Relaxed structures from a DFT study of a regular Ga-O bond near the interface of SiO2 on the polar faces of GaN

They can include metastable forms and reference structures, such as a clean host or a free molecule. Learned potentials proposed many of the starting structures, and made any amorphous part.

A reaction's end (Ga79H8N75O74Si33), relaxed in r2SCAN:
269
Lattice="11.4786 0 0 -0.4415 11.4701 0 0.483 -0.349 25.1699" pbc="T T T"
N 2.316 8.873 0.43
N 8.473 7.225 0.513
N 4.614 11.143 0.599
N 9.4 4.206 0.698
N 6.268 4.906 0.74
N 3.241 5.759 0.715
N 0.133 6.502 0.72
N 5.428 8.041 0.684
N 1.908 0.487 0.847
N 1.03 3.494 0.848
N 10.727 9.589 0.824
N 7.74 10.384 0.843
N 10.334 1.212 0.903
N 7.22 1.951 0.892
N 4.134 2.748 0.962
Ga 4.09 9.377 1.213
Ga 3.739 0.909 1.349
Ga 8.034 5.454 1.27
Ga 1.898 7.087 1.263
Ga 10.272 7.761 1.256
Ga 7.217 8.577 1.327
Ga 1.047 10.114 1.319
Ga 6.778 0.141 1.387
Ga 8.999 2.455 1.438
Ga 2.785 4.02 1.434
Ga 11.14 4.761 1.367
Ga 5.019 6.229 1.367
Ga 0.583 1.729 1.5
Ga 5.905 3.212 1.523
Ga 9.474 10.914 1.496
N 1.925 7.071 3.242
N 10.277 7.801 3.245
N 4.12 9.342 3.212
N 6.785 0.146 3.346
N 3.707 0.914 3.327
N 11.172 4.746 3.323
N 8.09 5.517 3.258
N 5.019 6.28 3.307
N 7.22 8.562 3.278
N 1.047 10.095 3.279
N 0.61 1.703 3.418
N 8.983 2.46 3.388
N 5.904 3.214 3.435
N 2.795 4.002 3.366
N 9.447 10.871 3.417
Ga 3.247 5.798 3.939
Ga 0.148 6.548 3.9
Ga 8.535 7.283 3.939
Ga 5.444 8.074 3.918
Ga 2.378 8.84 3.923
Ga 1.939 0.402 3.963
Ga 10.318 1.194 4.03
Ga 7.227 1.924 4.017
Ga 4.118 2.704 3.993
Ga 1.029 3.498 3.998
Ga 9.402 4.259 3.973
Ga 6.347 5.021 3.981
Ga 10.768 9.566 3.951
Ga 7.668 10.339 3.977
Ga 4.576 11.103 3.954
N 1.931 0.404 5.915
N 4.127 2.716 5.939
N 1.037 3.484 5.93
N 9.407 4.255 5.926
N 6.347 5.022 5.929
N 3.271 5.791 5.883
N 0.164 6.546 5.871
N 8.542 7.292 5.903
N 5.47 8.071 5.889
N 2.391 8.848 5.881
N 10.779 9.582 5.904
N 7.683 10.342 5.933
N 4.59 11.108 5.915
N 10.327 1.183 5.974
N 7.226 1.935 5.955
Ga 3.695 0.915 6.535
Ga 2.801 4.018 6.534
Ga 11.184 4.758 6.526
Ga 1.945 7.06 6.496
Ga 10.307 7.812 6.536
Ga 6.801 0.146 6.57
Ga 0.63 1.692 6.575
Ga 8.991 2.46 6.574
Ga 5.907 3.234 6.558
Ga 8.096 5.525 6.603
Ga 5.029 6.294 6.565
Ga 7.231 8.567 6.575
Ga 4.154 9.329 6.562
Ga 1.055 10.097 6.564
Ga 9.457 10.85 6.571
N 1.974 7.062 8.425
N 6.821 0.15 8.523
N 3.701 0.923 8.476
N 0.658 1.693 8.533
N 8.993 2.446 8.514
N 5.908 3.24 8.507
N 2.79 4.037 8.467
N 11.18 4.746 8.466
N 5.048 6.292 8.528
N 10.303 7.818 8.488
N 7.25 8.573 8.543
N 4.179 9.326 8.532
N 1.064 10.097 8.532
N 9.485 10.847 8.528
N 8.086 5.516 8.574
Ga 4.106 2.743 9.046
Ga 0.202 6.548 9
Ga 10.348 1.184 9.122
Ga 1.045 3.51 9.136
Ga 2.39 8.812 9.131
Ga 4.595 11.148 9.099
Ga 1.972 0.4 9.19
Ga 7.219 1.951 9.15
Ga 9.427 4.224 9.151
Ga 6.311 4.999 9.244
Ga 3.271 5.797 9.157
Ga 8.56 7.298 9.208
Ga 5.512 8.045 9.209
Ga 10.792 9.563 9.206
Ga 7.723 10.357 9.191
N 4.046 2.777 10.931
N 0.266 6.556 10.87
N 10.389 1.195 11.045
N 7.188 1.951 11.103
N 1.006 3.539 11.117
N 9.417 4.194 11.099
N 3.292 5.807 11.076
N 2.442 8.813 11.085
N 7.787 10.381 11.136
N 4.586 11.174 11.057
N 2.008 0.399 11.195
N 8.558 7.279 11.194
N 5.538 8.068 11.236
N 10.837 9.5 11.216
N 6.26 4.969 11.265
Ga 4.196 9.376 11.479
Ga 0.658 1.726 11.638
Ga 11.164 4.876 11.596
Ga 6.832 0.154 11.725
Ga 3.798 1.051 11.706
Ga 8.991 2.398 11.729
Ga 5.775 3.122 11.719
Ga 10.398 7.63 11.668
Ga 2.801 4.051 11.754
Ga 8.068 5.452 11.769
Ga 1.95 7.021 11.773
Ga 9.577 10.883 11.766
Ga 7.317 8.632 11.911
Ga 1.14 10.041 11.855
Ga 4.956 6.294 11.967
O 10.677 6.025 13.084
O 4.889 2.006 13.187
H 2.781 3.972 13.281
H 1.733 6.909 13.277
O 6.01 11.082 13.39
O 10.564 -0.141 13.486
O 1.106 1.551 13.547
O 8.797 1.864 13.459
O 8.208 5.277 13.561
O 1.36 9.709 13.625
O 7.428 8.895 13.725
H 0.551 0.785 13.845
O 4.723 6.39 13.793
Si 9.628 5.554 14.247
H 1.1 2.241 14.254
Si 9.548 0.774 14.381
Si 6.878 10.24 14.458
Si 4.936 2.362 14.793
O 6.033 3.577 14.868
Si 2.247 9.461 14.935
O 10.143 4.204 14.963
O 3.056 8.055 14.975
O 3.35 10.662 14.974
O 8.078 11.188 15.044
Si 3.847 6.648 15.128
O 3.483 2.862 15.321
O 2.744 5.429 15.322
O 9.606 6.778 15.307
O 10.444 1.598 15.482
O 0.947 3.315 15.615
O 5.389 1.114 15.708
O 5.828 10.028 15.688
Si 10.813 3.115 15.938
Si 2.446 3.954 15.917
O 7.315 5.797 16.018
Si 4.577 11.018 15.976
Si 6.737 4.268 16.157
O 1.358 9.553 16.268
Si 8.464 6.896 16.435
O 4.71 6.723 16.542
O 8.095 8.466 16.65
O 7.875 3.261 16.703
O 10.357 9.893 16.886
O 5.569 4.38 17.284
O 10.313 3.291 17.482
O 2.497 4.034 17.505
Si 0.362 9.598 17.51
Si 8.88 9.613 17.502
O 4.098 10.805 17.501
O 7.92 10.895 17.72
Si 5.202 5.865 17.851
O 9.046 6.425 17.87
Si 8.772 3.152 18.059
O 0.418 8.176 18.307
O 0.813 10.802 18.521
O 6.53 6.356 18.695
O 8.511 1.763 18.823
Si 2.639 4.816 18.902
O 3.984 5.726 18.898
Si 4.759 -0.168 19.025
Si 7.886 0.283 19.02
O 9.244 9.149 19.019
O 8.314 4.313 19.101
O 1.366 5.786 19.134
Si 8.074 5.923 19.07
O 6.295 0.301 19.17
O 3.866 1.166 19.261
Si 0.919 7.282 19.567
O 2.747 3.627 19.971
O 3.916 10.06 20.008
Si 1.09 -0.181 20.071
O 2.226 7.99 20.204
Si 3.026 2.079 20.314
O 1.565 1.342 20.359
Si 9.32 10.072 20.36
O 8.027 11.039 20.362
O 8.545 6.58 20.462
O 10.575 11.084 20.454
O 11.178 7.113 20.639
Si 2.783 9.332 20.922
O 1.537 10.358 21.042
Si 9.718 7.338 21.29
O 9.411 8.921 21.475
O 3.927 2.19 21.651
O 5.345 0.05 22.322
O 3.214 8.902 22.432
Si 4.83 1.494 22.785
O 9.646 6.745 22.819
O 5.724 8.98 23.398
O 6.056 2.257 23.533
O 4.932 4.488 23.499
O 11.076 4.605 23.533
O 1.107 7.67 23.523
O 9.798 2.24 23.613
O 8.378 4.42 23.629
O 2.34 5.066 23.558
O 1.137 1.202 23.726
O 6.979 6.576 23.654
O 7.805 -0.235 23.792
O 4.287 6.929 23.8
O 8.324 8.647 23.841
Si 2.293 8.71 23.775
Ga 5.615 10.724 23.768
O 9.928 10.662 23.815
O 3.713 1.063 23.948
Ga 0.771 5.913 23.93
Si 8.533 7.06 23.948
O 1.678 10.221 23.864
Si 9.808 3.78 24.043
Ga 6.617 4.017 23.957
Ga 10.873 0.903 24.1
Si 3.791 5.401 24.088
Si 5.745 7.581 24.083
Si 8.462 10.184 24.242
Si 2.332 0.299 24.258
H 7.68 1.568 25.035
H 1.521 3.093 24.994
H 11.154 9.357 24.977
H 4.695 2.421 25.117

A reaction's end (Ga79H8N75O74Si33), relaxed in r2SCAN:
269
Lattice="11.4786 0 0 -0.4415 11.4701 0 0.483 -0.349 25.1699" pbc="T T T"
N 2.322 8.868 0.427
N 8.479 7.222 0.507
N 4.619 11.139 0.599
N 9.406 4.201 0.696
N 6.273 4.901 0.737
N 3.246 5.754 0.713
N 0.139 6.498 0.719
N 5.432 8.037 0.681
N 1.915 0.484 0.844
N 1.036 3.489 0.845
N 10.733 9.585 0.822
N 7.746 10.379 0.842
N 10.34 1.206 0.901
N 7.226 1.945 0.89
N 4.141 2.743 0.96
Ga 4.095 9.372 1.211
Ga 3.745 0.905 1.349
Ga 8.04 5.451 1.266
Ga 1.904 7.083 1.26
Ga 10.277 7.757 1.253
Ga 7.222 8.571 1.324
Ga 1.054 10.111 1.316
Ga 6.784 0.136 1.387
Ga 9.005 2.451 1.436
Ga 2.791 4.015 1.431
Ga 11.146 4.757 1.364
Ga 5.025 6.224 1.365
Ga 0.589 1.724 1.498
Ga 5.911 3.207 1.521
Ga 9.48 10.909 1.495
N 1.931 7.069 3.24
N 10.283 7.798 3.243
N 4.126 9.339 3.212
N 6.791 0.142 3.347
N 3.714 0.909 3.326
N 11.178 4.742 3.321
N 8.096 5.513 3.255
N 5.025 6.276 3.305
N 7.226 8.557 3.277
N 1.053 10.091 3.277
N 0.616 1.697 3.416
N 8.99 2.455 3.386
N 5.911 3.209 3.433
N 2.803 3.998 3.363
N 9.453 10.866 3.417
Ga 3.253 5.795 3.936
Ga 0.154 6.544 3.897
Ga 8.541 7.278 3.937
Ga 5.45 8.071 3.916
Ga 2.384 8.837 3.923
Ga 1.946 0.398 3.962
Ga 10.324 1.189 4.03
Ga 7.234 1.92 4.017
Ga 4.126 2.699 3.991
Ga 1.036 3.493 3.994
Ga 9.408 4.254 3.97
Ga 6.354 5.016 3.978
Ga 10.775 9.562 3.951
Ga 7.675 10.335 3.977
Ga 4.582 11.098 3.955
N 1.939 0.399 5.913
N 4.136 2.71 5.936
N 1.044 3.479 5.924
N 9.412 4.249 5.923
N 6.355 5.018 5.926
N 3.277 5.791 5.879
N 0.171 6.544 5.866
N 8.549 7.287 5.902
N 5.475 8.069 5.888
N 2.397 8.847 5.883
N 10.787 9.578 5.907
N 7.689 10.339 5.936
N 4.596 11.105 5.918
N 10.334 1.178 5.974
N 7.235 1.932 5.956
Ga 3.7 0.911 6.539
Ga 2.81 4.015 6.525
Ga 11.191 4.754 6.519
Ga 1.95 7.058 6.495
Ga 10.314 7.806 6.534
Ga 6.806 0.145 6.57
Ga 0.639 1.688 6.574
Ga 9 2.456 6.575
Ga 5.915 3.231 6.557
Ga 8.103 5.519 6.603
Ga 5.036 6.29 6.561
Ga 7.237 8.561 6.571
Ga 4.16 9.326 6.566
Ga 1.064 10.097 6.569
Ga 9.464 10.846 6.571
N 1.977 7.066 8.425
N 6.824 0.151 8.525
N 3.703 0.919 8.48
N 0.667 1.69 8.528
N 9.007 2.439 8.518
N 5.92 3.236 8.506
N 2.805 4.038 8.451
N 11.188 4.743 8.453
N 5.058 6.289 8.522
N 10.309 7.81 8.489
N 7.255 8.566 8.54
N 4.184 9.325 8.541
N 1.072 10.1 8.543
N 9.492 10.84 8.533
N 8.095 5.51 8.575
Ga 4.113 2.743 9.04
Ga 0.209 6.537 9
Ga 10.368 1.182 9.124
Ga 1.06 3.511 9.129
Ga 3.279 5.797 9.148
Ga 2.394 8.811 9.139
Ga 4.599 11.15 9.107
Ga 1.974 0.41 9.215
Ga 7.231 1.953 9.154
Ga 9.443 4.221 9.151
Ga 6.317 4.996 9.246
Ga 8.566 7.291 9.207
Ga 5.517 8.037 9.207
Ga 10.804 9.55 9.196
Ga 7.72 10.35 9.173
N 4.057 2.775 10.92
N 0.269 6.548 10.87
N 10.406 1.172 11.051
N 7.206 1.958 11.113
N 1.03 3.548 11.069
N 9.435 4.185 11.1
N 3.299 5.821 11.058
N 2.446 8.819 11.106
N 7.779 10.369 11.127
N 4.597 11.175 11.071
N 2.016 0.399 11.224
N 8.562 7.271 11.198
N 5.545 8.064 11.236
N 10.844 9.488 11.229
N 6.264 4.971 11.268
Ga 4.207 9.374 11.472
Ga 11.196 4.849 11.606
Ga 6.84 0.164 11.722
Ga 3.8 1.063 11.716
Ga 0.67 1.75 11.735
Ga 9.02 2.389 11.715
Ga 5.774 3.125 11.719
Ga 10.401 7.6 11.671
Ga 9.568 10.868 11.656
Ga 2.802 4.05 11.752
Ga 8.077 5.436 11.771
Ga 1.954 7.01 11.768
Ga 7.317 8.619 11.91
Ga 1.156 10.052 11.856
Ga 4.948 6.29 11.973
O 10.683 5.994 13.09
O 4.885 2.012 13.184
H 2.932 4.091 13.265
H 1.714 6.93 13.269
O 8.886 1.764 13.43
O 6.074 11.155 13.414
O 0.869 2.115 13.484
O 10.145 11.237 13.541
O 8.214 5.245 13.559
O 7.439 8.92 13.721
O 1.212 9.761 13.679
O 4.704 6.445 13.797
H 10.702 10.573 13.99
H 1.01 1.381 14.085
Si 9.633 5.516 14.254
Si 9.57 0.797 14.483
Si 6.891 10.258 14.466
Si 4.887 2.387 14.788
O 5.982 3.605 14.879
Si 2.204 9.479 14.933
O 3.338 10.654 14.914
O 10.114 4.166 14.986
O 2.987 8.065 14.956
Si 3.805 6.663 15.126
O 8.132 11.153 15.081
O 3.43 2.866 15.299
O 2.716 5.44 15.306
O 9.602 6.763 15.296
O 10.448 1.58 15.584
O 5.346 1.129 15.694
O 5.819 10.057 15.677
O 0.915 3.427 15.897
Si 4.547 11.031 15.945
Si 10.82 3.13 16
Si 2.436 3.973 15.951
O 7.303 5.81 16.006
Si 6.699 4.291 16.166
O 1.36 9.614 16.29
Si 8.464 6.891 16.428
O 4.656 6.76 16.551
O 8.107 8.468 16.644
O 7.811 3.253 16.708
O 10.356 9.903 16.85
O 5.557 4.436 17.307
O 10.235 3.3 17.522
O 2.714 4.086 17.519
Si 0.349 9.613 17.522
Si 8.882 9.624 17.494
O 4.047 10.811 17.464
O 7.918 10.9 17.719
Si 5.183 5.922 17.864
O 9.044 6.42 17.865
Si 8.7 3.159 18.072
O 0.411 8.176 18.283
O 0.771 10.809 18.548
O 6.528 6.435 18.669
O 8.437 1.771 18.843
Si 2.692 4.848 18.922
Si 4.718 -0.167 18.992
Si 7.855 0.275 19.018
O 4.015 5.796 18.973
O 9.284 9.181 19.007
O 6.263 0.261 19.143
O 8.23 4.331 19.101
O 1.385 5.791 19.103
Si 8.049 5.946 19.06
O 3.849 1.181 19.237
Si 0.909 7.275 19.544
O 2.749 3.649 19.989
O 3.869 10.07 19.982
Si 1.069 -0.161 20.097
O 2.196 8 20.198
Si 3.028 2.094 20.306
O 1.566 1.357 20.369
Si 9.317 10.089 20.363
O 8.002 11.026 20.356
O 8.528 6.598 20.451
O 10.553 11.123 20.487
O 11.164 7.098 20.61
Si 2.756 9.338 20.917
O 1.512 10.365 21.059
Si 9.712 7.34 21.276
O 9.417 8.925 21.464
O 3.943 2.184 21.636
O 5.348 0.043 22.321
O 3.209 8.901 22.419
Si 4.836 1.489 22.778
O 9.644 6.744 22.805
O 5.723 8.976 23.397
O 6.062 2.252 23.528
O 4.936 4.483 23.498
O 11.078 4.605 23.53
O 1.111 7.666 23.52
O 9.803 2.236 23.611
O 8.382 4.417 23.628
O 2.344 5.06 23.557
O 6.981 6.573 23.65
O 1.14 1.196 23.723
O 7.81 -0.239 23.79
O 4.288 6.925 23.796
O 8.326 8.644 23.836
Si 2.299 8.705 23.77
Ga 5.619 10.72 23.768
O 9.933 10.657 23.813
O 3.715 1.067 23.941
Ga 0.776 5.909 23.928
Si 8.536 7.057 23.94
O 1.686 10.218 23.864
Si 9.813 3.776 24.041
Ga 6.621 4.011 23.954
Ga 10.877 0.898 24.098
Si 3.795 5.396 24.086
Si 5.748 7.576 24.081
Si 8.466 10.18 24.241
Si 2.338 0.296 24.255
H 7.685 1.562 25.034
H 1.526 3.088 24.991
H 11.16 9.354 24.975
H 4.701 2.414 25.114

A reaction's end (Ga79H8N75O74Si33), relaxed in r2SCAN:
269
Lattice="11.4786 0 0 -0.4415 11.4701 0 0.483 -0.349 25.1699" pbc="T T T"
N 2.315 8.87 0.43
N 8.471 7.223 0.513
N 4.611 11.141 0.6
N 9.398 4.204 0.698
N 6.266 4.904 0.741
N 3.239 5.756 0.715
N 0.131 6.5 0.72
N 5.425 8.039 0.684
N 1.905 0.485 0.846
N 1.028 3.491 0.847
N 10.725 9.587 0.823
N 7.738 10.382 0.843
N 10.332 1.21 0.903
N 7.217 1.949 0.892
N 4.133 2.746 0.964
Ga 4.088 9.374 1.213
Ga 3.737 0.907 1.35
Ga 8.032 5.453 1.271
Ga 1.896 7.085 1.263
Ga 10.27 7.759 1.256
Ga 7.215 8.575 1.327
Ga 1.045 10.112 1.318
Ga 6.776 0.139 1.387
Ga 8.997 2.453 1.438
Ga 2.783 4.018 1.435
Ga 11.139 4.759 1.367
Ga 5.017 6.227 1.368
Ga 0.581 1.727 1.5
Ga 5.903 3.21 1.524
Ga 9.472 10.912 1.495
N 1.923 7.069 3.242
N 10.275 7.8 3.244
N 4.118 9.34 3.212
N 6.783 0.144 3.347
N 3.705 0.912 3.328
N 11.171 4.744 3.323
N 8.088 5.515 3.259
N 5.017 6.278 3.308
N 7.218 8.56 3.278
N 1.045 10.093 3.278
N 0.608 1.701 3.418
N 8.981 2.458 3.388
N 5.902 3.212 3.436
N 2.793 4 3.366
N 9.445 10.869 3.416
Ga 3.245 5.796 3.94
Ga 0.146 6.546 3.9
Ga 8.533 7.281 3.939
Ga 5.443 8.072 3.918
Ga 2.376 8.838 3.923
Ga 1.938 0.4 3.963
Ga 10.316 1.191 4.03
Ga 7.225 1.922 4.018
Ga 4.116 2.702 3.994
Ga 1.027 3.495 3.998
Ga 9.401 4.257 3.973
Ga 6.345 5.019 3.982
Ga 10.766 9.564 3.951
Ga 7.667 10.337 3.977
Ga 4.574 11.101 3.955
N 1.93 0.402 5.915
N 4.125 2.714 5.939
N 1.035 3.482 5.93
N 9.405 4.253 5.926
N 6.346 5.02 5.929
N 3.27 5.789 5.883
N 0.162 6.545 5.871
N 8.541 7.29 5.903
N 5.468 8.07 5.889
N 2.389 8.847 5.881
N 10.778 9.58 5.904
N 7.681 10.341 5.933
N 4.589 11.107 5.916
N 10.326 1.182 5.974
N 7.225 1.934 5.956
Ga 3.694 0.913 6.535
Ga 2.799 4.016 6.534
Ga 11.182 4.756 6.526
Ga 1.943 7.058 6.496
Ga 10.305 7.811 6.536
Ga 6.8 0.145 6.57
Ga 0.628 1.69 6.575
Ga 8.99 2.459 6.573
Ga 5.905 3.232 6.558
Ga 8.094 5.523 6.603
Ga 5.027 6.293 6.565
Ga 7.229 8.565 6.575
Ga 4.153 9.327 6.562
Ga 1.054 10.095 6.564
Ga 9.455 10.848 6.571
N 1.973 7.061 8.425
N 6.82 0.149 8.523
N 3.7 0.922 8.476
N 0.657 1.692 8.533
N 8.992 2.445 8.514
N 5.907 3.239 8.507
N 2.789 4.036 8.467
N 11.18 4.745 8.466
N 5.047 6.291 8.528
N 10.302 7.817 8.488
N 7.249 8.572 8.543
N 4.178 9.325 8.533
N 1.063 10.096 8.532
N 9.484 10.846 8.528
N 8.085 5.515 8.573
Ga 4.105 2.742 9.046
Ga 0.201 6.547 8.999
Ga 10.348 1.183 9.122
Ga 1.044 3.509 9.135
Ga 2.389 8.811 9.131
Ga 4.595 11.147 9.1
Ga 1.971 0.399 9.19
Ga 7.219 1.95 9.15
Ga 9.427 4.223 9.151
Ga 6.311 4.997 9.244
Ga 3.27 5.796 9.157
Ga 8.559 7.297 9.208
Ga 5.511 8.044 9.209
Ga 10.792 9.562 9.207
Ga 7.723 10.356 9.191
N 4.046 2.777 10.931
N 0.266 6.556 10.869
N 10.389 1.194 11.044
N 7.188 1.951 11.103
N 1.006 3.539 11.116
N 9.417 4.194 11.099
N 3.292 5.806 11.076
N 2.441 8.813 11.085
N 7.787 10.38 11.136
N 4.586 11.173 11.058
N 2.008 0.398 11.194
N 8.558 7.279 11.194
N 5.538 8.067 11.236
N 10.837 9.499 11.217
N 6.26 4.968 11.264
Ga 4.195 9.375 11.479
Ga 0.658 1.726 11.638
Ga 11.163 4.876 11.594
Ga 6.833 0.154 11.725
Ga 3.797 1.051 11.705
Ga 8.992 2.397 11.728
Ga 5.775 3.121 11.72
Ga 10.397 7.629 11.669
Ga 2.801 4.051 11.754
Ga 8.067 5.452 11.769
Ga 1.949 7.02 11.772
Ga 9.578 10.883 11.766
Ga 7.316 8.632 11.911
Ga 1.139 10.041 11.856
Ga 4.957 6.293 11.966
O 10.676 6.028 13.082
O 4.891 2.008 13.188
H 2.782 3.975 13.281
H 1.733 6.908 13.276
O 6.013 11.087 13.392
O 10.567 -0.139 13.487
O 1.107 1.55 13.546
O 8.799 1.866 13.459
O 8.209 5.278 13.561
O 1.363 9.714 13.626
O 7.428 8.897 13.725
H 0.548 0.785 13.842
O 4.726 6.387 13.793
Si 9.628 5.556 14.245
H 1.102 2.24 14.253
Si 9.55 0.777 14.381
Si 6.88 10.242 14.459
Si 4.939 2.365 14.793
O 6.036 3.58 14.867
Si 2.251 9.463 14.934
O 10.148 4.207 14.96
O 3.061 8.057 14.968
O 3.353 10.665 14.975
O 8.082 11.189 15.044
Si 3.849 6.649 15.126
O 3.486 2.866 15.321
O 2.745 5.432 15.322
O 9.607 6.78 15.306
O 10.444 1.601 15.483
O 0.949 3.316 15.616
O 5.391 1.118 15.71
O 5.832 10.032 15.69
Si 10.816 3.118 15.937
Si 2.447 3.957 15.917
O 7.315 5.804 16.017
Si 4.58 11.021 15.977
Si 6.738 4.274 16.156
O 1.365 9.55 16.27
Si 8.466 6.901 16.433
O 4.711 6.729 16.541
O 8.1 8.472 16.649
O 7.878 3.269 16.702
O 10.364 9.896 16.885
O 5.571 4.385 17.282
O 10.316 3.297 17.481
O 2.498 4.038 17.505
Si 0.368 9.599 17.51
Si 8.886 9.619 17.501
O 4.102 10.807 17.503
O 7.928 10.901 17.72
Si 5.204 5.87 17.849
O 9.048 6.431 17.869
Si 8.774 3.158 18.058
O 0.42 8.177 18.308
O 0.82 10.803 18.522
O 6.532 6.361 18.693
O 8.513 1.77 18.822
Si 2.642 4.819 18.902
O 3.985 5.731 18.896
Si 4.764 -0.167 19.026
Si 7.892 0.288 19.02
O 9.251 9.155 19.019
O 8.316 4.319 19.101
O 1.368 5.788 19.137
Si 8.076 5.929 19.068
O 6.302 0.301 19.171
O 3.873 1.169 19.263
Si 0.921 7.284 19.568
O 2.753 3.629 19.97
O 3.922 10.061 20.009
Si 1.097 -0.178 20.07
O 2.228 7.993 20.203
Si 3.032 2.082 20.313
O 1.571 1.345 20.357
Si 9.326 10.077 20.36
O 8.035 11.045 20.362
O 8.546 6.587 20.459
O 10.583 11.088 20.455
O 11.18 7.116 20.64
Si 2.787 9.334 20.922
O 1.544 10.362 21.043
Si 9.719 7.342 21.29
O 9.415 8.926 21.475
O 3.932 2.194 21.651
O 5.338 0.049 22.326
O 3.215 8.901 22.433
Si 4.829 1.494 22.788
O 9.645 6.746 22.817
O 5.722 8.977 23.399
O 6.056 2.255 23.537
O 4.929 4.483 23.501
O 11.074 4.603 23.533
O 1.106 7.668 23.523
O 9.795 2.238 23.613
O 8.376 4.42 23.63
O 2.338 5.064 23.558
O 1.133 1.199 23.725
O 6.977 6.574 23.654
O 7.802 -0.237 23.791
O 4.285 6.925 23.799
O 8.321 8.645 23.84
Si 2.292 8.708 23.774
Ga 5.612 10.721 23.77
O 9.925 10.66 23.814
O 3.708 1.069 23.949
Ga 0.769 5.912 23.93
Si 8.531 7.058 23.947
O 1.679 10.221 23.863
Si 9.806 3.778 24.043
Ga 6.615 4.015 23.959
Ga 10.87 0.901 24.1
Si 3.789 5.398 24.089
Si 5.743 7.578 24.084
Si 8.459 10.182 24.241
Si 2.329 0.298 24.258
H 7.677 1.566 25.035
H 1.519 3.09 24.994
H 11.152 9.355 24.976
H 4.692 2.419 25.118
